Simulation summary

Compound	System	Functional	Remark	Result
4H-SiC (space group P6₃mc) with 1.56% of the Si atoms replaced by P (7.6×10²⁰ cm⁻³)	periodically repeated neutral dopants, k site coordinated by 4 C, r2SCAN lattice constants of the pristine host, site symmetry 3m, no SOC	LAK on r²SCAN geometries	not checked against measurements; another form is close in energy, and other methods may prefer it	electron Fermi energy (EF − Ec) with the donors replaced by host atoms and their electrons compensated by jellium 0.285 eV
InAs (F-43m) with Si replacing 3.12% of the In atoms (5.6×10²⁰ cm⁻³)	neutral dopants in a periodic supercell, lattice constants fixed at the undoped r2SCAN+rVV10 values, without SOC	HSE06 on r²SCAN geometries	not checked against measurements; the Fermi level is uncertain; the sampled k-points may miss some valleys	electron Fermi energy referenced to the conduction band edge 1.377 eV
InGaZnO₄ (R3m) with [Hf_Ga] = 4.9×10²⁰ cm⁻³ (4% of all Ga sites)	Ga and Zn ordered into separate layers, periodic impurities in the neutral charge state, lattice vectors from r2SCAN before doping, SOC off	LAK on r²SCAN geometries	not checked against measurements	EF − EC (rigid-band approximation, undoped host at the same electron concentration) 0.762 eV; rigid-band density of states at the Fermi level of the undoped host at the same electron concentration 1.2e+21 per eV per cm³
Si (Fd-3m) with As on 0.781% of the Si sites (3.9×10²⁰ cm⁻³)	periodic array of neutral dopants, at the undoped r2SCAN lattice, no spin-orbit coupling	LAK on r²SCAN geometries	not checked against measurements	EF − EC (rigid-band approximation, undoped host at the same electron concentration) 0.158 eV; rigid-band density of states at the Fermi level of the undoped host at the same electron concentration 4.2e+21 per eV per cm³
InGaZnO₄ (R3m) with [Ge_Ga] = 7.7×10²⁰ cm⁻³ (6.25% of all Ga sites)	Ga and Zn ordered into separate layers, periodic impurities in the neutral charge state, lattice vectors from r2SCAN before doping, SOC off	DFT-r2SCAN	not checked against measurements	electron Fermi energy referenced to the conduction band edge 1.004 eV
GaN (P63mc) with Si on 6.25% of the Ga sites (2.7×10²¹ cm⁻³)	periodic array of neutral dopants, at the undoped r2SCAN lattice, no spin-orbit coupling	HSE06 on r²SCAN geometries	not checked against measurements; the Fermi level is uncertain	electron Fermi energy referenced to the conduction band edge 1.918 eV
Cl-substituted In₂O₃ (Ia-3, 4.17% of the O sublattice, dopant concentration 1.9×10²¹ cm⁻³)	neutral dopants in a periodic supercell, undoped r2SCAN lattice parameters, without SOC	TASK on r²SCAN geometries	not checked against measurements	EF − EC (rigid-band approximation, undoped host at the same electron concentration) 1.593 eV; rigid-band density of states at the Fermi level of the undoped host at the same electron concentration 2.4e+21 per eV per cm³
SnO2 (P42/mnm) with Ta on 3.12% of the Sn sites (8.6×10²⁰ cm⁻³)	periodic array of neutral dopants, at the undoped r2SCAN lattice, no spin-orbit coupling	TASK on r²SCAN geometries	not checked against measurements; the Fermi level is uncertain	electron Fermi energy referenced to the conduction band edge 0.996 eV
GaAs (F-43m) with Sn on 3.7% of the Ga sites (8.1×10²⁰ cm⁻³)	periodic array of neutral dopants, at the undoped r2SCAN lattice, no spin-orbit coupling	LAK on r²SCAN geometries	not checked against measurements; the sampled k-points may miss some valleys	electron Fermi energy (EF − Ec) with the donors replaced by host atoms and their electrons compensated by jellium 0.617 eV
InAs (F-43m) with Se replacing 1.56% of the As atoms (2.8×10²⁰ cm⁻³)	neutral dopants in a periodic supercell, lattice constants fixed at the undoped r2SCAN+rVV10 values, without SOC	DFT-r2SCAN	not checked against measurements; the sampled k-points may miss some valleys	electron Fermi energy referenced to the conduction band edge 1.202 eV
Si-site P-doped Si₃Ge (P-4m2, P/(P+Si) = 0.694%, N_P = 2.5×10²⁰ cm⁻³)	ordered alloy, periodic array of neutral dopants, site beside 4 Si, at the undoped r2SCAN lattice, site symmetry -42m, no spin-orbit coupling	DFT-r2SCAN	not checked against measurements; another form is close in energy, and other methods may prefer it; the sampled k-points may miss some valleys	electron Fermi energy referenced to the conduction band edge 0.253 eV
rhombohedral InGaZnO₄ (R3m) with Sb substituting for 11.1% of the Zn (1.4×10²¹ dopants per cm³)	Ga and Zn ordered into separate layers, periodic impurities in the neutral charge state, lattice vectors from r2SCAN before doping, SOC off	TASK on r²SCAN geometries	not checked against measurements	electron Fermi energy referenced to the conduction band edge 0.915 eV
β-Ga₂O₃ (space group C2/m) doped with 3.2×10²¹ cm⁻³ Cl (5.56% substitution on the O sublattice)	periodic array of neutral dopants, site beside 3 Ga (1 of them tetrahedral), at the undoped r2SCAN lattice, no spin-orbit coupling	DFT-r2SCAN	not checked against measurements	electron Fermi energy (EF − Ec) with the donors replaced by host atoms and their electrons compensated by jellium 1.909 eV
zinc-blende SiC (3C, F-43m) with 3.7% N substitution on the C sublattice (1.8×10²¹ dopants/cm³)	neutral dopants in a periodic supercell, undoped r2SCAN lattice parameters, without SOC	LAK on r²SCAN geometries	not checked against measurements	EF − EC (rigid-band approximation, undoped host at the same electron concentration) 0.694 eV; rigid-band density of states at the Fermi level of the undoped host at the same electron concentration 4.4e+21 per eV per cm³
InGaZnO4 (R3m) with Ti on 4% of the Ga sites (4.9×10²⁰ cm⁻³)	crystal with Ga and Zn in separate layers, periodic array of neutral dopants, at the undoped r2SCAN lattice, no spin-orbit coupling	TASK on r²SCAN geometries	not checked against measurements	EF − EC (rigid-band approximation, undoped host at the same electron concentration) 0.714 eV; rigid-band density of states at the Fermi level of the undoped host at the same electron concentration 1.2e+21 per eV per cm³
hexagonal GaN (P63mc) in which Sn substitutes for 2.08% of the Ga (dopant concentration 9.2×10²⁰ cm⁻³)	neutral dopants in a periodic supercell, undoped r2SCAN lattice parameters, without SOC	HSE06 on r²SCAN geometries	not checked against measurements	electron Fermi energy (EF − Ec) with the donors replaced by host atoms and their electrons compensated by jellium 1.187 eV
GaAs:Si (F-43m, [Si] = 1.4×10²¹ cm⁻³, 6.25% of the Ga sublattice)	neutral dopants in a periodic supercell, undoped r2SCAN lattice parameters, without SOC	HSE06 on r²SCAN geometries	not checked against measurements; the sampled k-points may miss some valleys	electron Fermi energy (EF − Ec) with the donors replaced by host atoms and their electrons compensated by jellium 0.833 eV
rhombohedral InGaZnO₄ (R3m) with Zr substituting for 11.1% of the Ga (1.4×10²¹ dopants per cm³)	Ga and Zn ordered into separate layers, periodic impurities in the neutral charge state, lattice vectors from r2SCAN before doping, SOC off	DFT-r2SCAN	not checked against measurements	electron Fermi energy (EF − Ec) with the donors replaced by host atoms and their electrons compensated by jellium 1.344 eV
c-Si (Fd-3m) at a substitutional Bi doping level of 9.2×10²⁰ cm⁻³ (atomic fraction 1.85%)	neutral dopants in a periodic supercell, undoped r2SCAN lattice parameters, without SOC	HSE06 on r²SCAN geometries	not checked against measurements	EF − EC (rigid-band approximation, undoped host at the same electron concentration) 0.267 eV; rigid-band density of states at the Fermi level of the undoped host at the same electron concentration 6.2e+21 per eV per cm³
4H-SiC (P63mc) with a substitutional As concentration of 1.3×10²¹/cm³ (2.78% of C lattice sites)	ordered array of neutral impurities on hexagonal (h) sites, 4 nearest-neighbor Si, pure host's r2SCAN lattice, local symmetry 3m, spin-orbit coupling neglected	HSE06 on r²SCAN geometries	not checked against measurements; another form is close in energy, and other methods may prefer it	EF − EC (rigid-band approximation, undoped host at the same electron concentration) 0.377 eV; rigid-band density of states at the Fermi level of the undoped host at the same electron concentration 7.6e+21 per eV per cm³
tetragonal SnO₂ (P42/mnm) doped with 8.6×10²⁰ cm⁻³ Sb (3.12% of the Sn sites)	neutral dopants in a periodic supercell, undoped r2SCAN lattice parameters, without SOC	DFT-r2SCAN	not checked against measurements	EF − EC (rigid-band approximation, undoped host at the same electron concentration) 1.115 eV; rigid-band density of states at the Fermi level of the undoped host at the same electron concentration 1.5e+21 per eV per cm³
ZnO (space group P63mc) doped with 1.2×10²¹ cm⁻³ I (2.78% of the O sublattice)	neutral dopants in a periodic supercell, undoped r2SCAN lattice parameters, without SOC	LAK on r²SCAN geometries	not checked against measurements	electron Fermi energy referenced to the conduction band edge 1.171 eV
InAs:Ge (F-43m, [Ge] = 1.1×10²¹ cm⁻³, 6.25% of the In sublattice)	neutral dopants in a periodic supercell, lattice constants fixed at the undoped r2SCAN+rVV10 values, without SOC	TASK on r²SCAN geometries	not checked against measurements; the sampled k-points may miss some valleys	electron Fermi energy (EF − Ec) with the donors replaced by host atoms and their electrons compensated by jellium 1.399 eV
3C-SiC (F-43m) with As on 0.926% of the Si sites (4.5×10²⁰ cm⁻³)	periodic array of neutral dopants, at the undoped r2SCAN lattice, no spin-orbit coupling	TASK on r²SCAN geometries	not checked against measurements	electron Fermi energy referenced to the conduction band edge 0.321 eV